{"compound": "monoclinic AgHg2S2Se2Tl", "space_group": "No. 8", "method": "DFT (PBEsol)", "bulk modulus K [GPa]": 47}
{"compound": "tetragonal AuBaGeSi2", "space_group": "No. 107", "method": "SevenNet-0 (machine-learned potential)", "bulk modulus K [GPa]": 61}
{"compound": "cubic Cr4TaTi", "space_group": "No. 216", "method": "hybrid DFT (HSE06)", "bulk modulus K [GPa]": 255}
{"compound": "tetragonal ordered Mg0.5Hg0.5SnAs2", "space_group": "No. 82", "method": "DFT (PBEsol)", "bulk modulus K [GPa]": 53}